First-principles data

With rev-vdW-DF2, we obtain for Mo4SeTe7 (space group Pm, No. 6) (ε_biax = -1.6% in the (001) plane) a longest distance from Se to its first shell of neighbours of 2.555 Å and a strain normal to the (001) plane of 0.848 %.

Calculations on a 2D form of Bi3SbSe6 with GGA-PBEsol yield an ionization potential of 5.77 eV.

Calculations on MnFe6Co (space group P4/mmm) (-1.5% biaxial strain in the (001) plane) with MEAM (force field) yield an energy relative to the unstrained cell of 3.002 meV/atom and a mean in-plane stress, positive in tension of -2.623 GPa.

With GGA-PBE, we obtain for MgPd3 (space group Cmmm) an energy of formation of -0.45 eV per atom.

Calculations on pyrite-type osmium diselenide with DFT-LDA yield a density of states within about 0.4 eV of the Fermi level of 0.085 states/eV per atom.

Experiment gives Si3N4 (amorphous) an electron mass of 0.5 m_e (film, approximate value). Calculations on α-trisilicon tetranitride (space group P31c, No. 159) (+2.4% biaxial strain parallel to (0001), zero out-of-plane strain) with DFT-LDA yield a mean electron mass of 0.75 electron masses.

With GGA-PBEsol, we obtain for spinel cadmium aluminum oxide (space group Fd-3m, No. 227) (uniaxial strain ε = +0.8% along [001]) a volume of 10.6 Å³ per atom.

Calculations on RbAgCuBr4 (space group I-4m2, No. 119) with GGA-PBEsol yield a volume of 34.0 Å³ per atom.

Measurements on unstrained Mg2GeO4 (spinel, Fd-3m) find a refractive index of 1.768 (at 589 nm). Calculations on Mg2GeO4 (space group P-3m1) (-1% biaxial strain in the (0001) plane) with GGA-PBE yield a lowest optical phonon at the zone centre (negative if imaginary) of 118.2 cm⁻¹, a mean electronic relative permittivity of 3.154, a long-wavelength refractive index (mean over directions) of 1.776 and a birefringence (extraordinary less ordinary index) of 0.076.

Calculations on InS (indium(II) sulfide) (space group Pnnm, No. 58) (relaxed from P21/c) with GGA-PBE (remark: doubtful: it includes the strain energy of another functional's geometry) yield an energy relative to the Pnnm structure of 0.13 meV/atom.

Calculations on TiTaW2N4 (space group P3m1) (at 4.5 GPa) with r2SCAN meta-GGA yield a density of states within about 0.2 eV of the Fermi level of 0.477 states/eV per atom.

With GGA-PBEsol, we obtain for Hf2Si (dihafnium silicide) (space group I4/mcm, No. 140) a resistivity times mean free path, ρλ (along c) of 10.96 10⁻¹⁶ Ω m².

Calculations on Zr2NbN3 (space group Cmmm, No. 65) with TPSS (remark: doubtful: it includes the strain energy of another functional's geometry) yield an energy of formation of -1.59 eV per atom.

Experiment gives GaP (F-43m) a smallest direct gap of 2.77 eV (298 K, spectroscopic ellipsometry). With PBE+D3, we obtain for zincblende gallium monophosphide (space group F-43m, No. 216) a calculated smallest direct gap of 1.615 eV.

Calculations on Sc3GaO6 (space group R3) with r2SCAN meta-GGA yield a volume of 11.2 Å³ per atom.

With GGA-PBEsol, we obtain for SnGe7 (space group Pmm2) a volume of 24.2 Å³ per atom.

Calculations on L10 VIr (space group P4/mmm, No. 123) (+1.5% biaxial strain parallel to (001), zero out-of-plane strain) with GGA-PBEsol yield a density of states within about 0.2 eV of the Fermi level of 1.117 states/eV per atom, a mean Fermi velocity of 4.266 10⁵ m/s and a mean in-plane stress, positive in tension of 9.253 GPa.

Calculations on B2NP (space group P3m1, No. 156) with r2SCAN meta-GGA yield a mean electron mass of 0.40 electron masses.

Calculations on CuCrTiS4 (space group Ima2, No. 46) with GGA-PBE (remark: doubtful: it includes the strain energy of another functional's geometry) yield an energy of formation of -0.90 eV per atom.

With PET-OMat-S (machine-learned potential), we obtain for InGaAsSb (space group Pmm2) a volume of 29.9 Å³ per atom.

With r2SCAN meta-GGA, we obtain for Ag2Cu2Al3 (space group I4mm, No. 107) (ε_biax = +0.5% in the (001) plane) a strain normal to the (001) plane of -0.718 %.

With PET-OMAD-S (machine-learned potential), we obtain for WGeSi (space group Cm, No. 8) a volume of 14.1 Å³ per atom.

With r2SCAN meta-GGA, we obtain for Sn2Si4C5Ge (space group Pm, No. 6) an energy of formation of 0.18 eV per atom.

With PBE+D3(BJ), we obtain for AlB3N4 (space group Imm2, No. 44) a volume of 9.8 Å³ per atom.

Calculations on CaSnPbCl6 (space group P312, No. 149) with PET-OMat-S (machine-learned potential) yield a lowest optical phonon at the zone centre (negative if imaginary) of 19.61 cm⁻¹.

With Stillinger-Weber (force field), we obtain for CdHgSe2 (space group P-4m2, No. 115) (ε_biax = +1% in the (001) plane) an energy relative to the unstrained cell of 1.334 meV/atom and a mean in-plane stress, positive in tension of 0.756 GPa.

With revPBE, we obtain for SrAu5 (space group P6/mmm, No. 191) a density of states within about 0.2 eV of the Fermi level of 0.375 states/eV per atom.

With GGA-PBEsol, we obtain for B1 scandium(III) nitride (same cell size and shape as HfN) a mean distance to the nearest neighbour of 2.253 Å and a mean distance from the Sc site to its 6 nearest neighbours of 2.253 Å.

With rev-vdW-DF2, we obtain for SrMn2As2 (space group P-3m1) (remark: not the ground state) a net moment of 0.92 μB per atom.

Calculations on WMoN2 (space group P-3m1, No. 164) (under +3% shear between [0001] and [1-100]) with GGA-PBE yield a density of states within about 0.2 eV of the Fermi level of 0.453 states/eV per atom, a mean Fermi velocity of 7.118 10⁵ m/s, an energy relative to the unstrained cell of 7.679 meV/atom and a shear stress of 8.095 GPa.

Experiment gives S (octahedral (orthorhombic), Fddd) a density of 2.07 g/cm³ (273 K). With r2SCAN+D3(BJ), we obtain for S (elemental sulfur) (space group P3_221, No. 154) a density of 2.236 g/cm³, a mean distance to the nearest neighbour of 2.056 Å, a lattice constant a of 7.536 Å and a shortest distance from S to another atom of 2.053 Å.

With GFN1-xTB (tight binding), we obtain for wurtzite aluminum monophosphide (uniaxial strain ε = +2% along [1-100]) a lowest optical phonon at the zone centre (negative if imaginary) of 93.27 cm⁻¹.